crystal, symmetry, system, functional, maximum host-atom displacement Δr_max [angstrom]
SrCaCu10, P6/mmm, "neutral H interstitial, 36-atom cell", DFT (PBE), 0.065
Ca6HfO8, Fm-3m, "neutral O interstitial, 30-atom cell", DFT (PBEsol), 1.260
trigonal Mo4S4SeTe3, #156, "neutral interstitial Li (Li(i)), 36-atom host supercell", PBE+D3(BJ), 0.125
hexagonal Hg, #191, "neutral Hg self-interstitial (Hg(i)), 27-atom host supercell", DFT (PBE), 0.609
tetragonal Fe, #139, "neutral interstitial O (O(i)), 32-atom host supercell", DFT (PBE), 0.145
cubic perovskite SrTiO3, -, "neutral interstitial Li (Li(i)), 40-atom host supercell", DFT (PBEsol), 0.336
ZrWC, P3m1, "neutral H interstitial, 27-atom cell", DFT (PBEsol), 0.052
hexagonal Li8TiO6, #185, "neutral interstitial F (F(i)), 30-atom host supercell", DFT (PBEsol), 1.835
rhombohedral InGaAl2O6, #146, "neutral O self-interstitial (O(i)), 40-atom host supercell", DFT (PBEsol), 0.688
trigonal ordered Mg0.5Zn0.5O, #156, "neutral O self-interstitial (O(i)), 36-atom host supercell", DFT (PBEsol), 0.789
trigonal GaAlNAs, #156, "neutral Al self-interstitial (Al(i)), 36-atom host supercell", DFT (PBE), 1.446
monoclinic K2NaGaP2, #15, "neutral K self-interstitial (K(i)), 24-atom host supercell", DFT (PBE), 0.470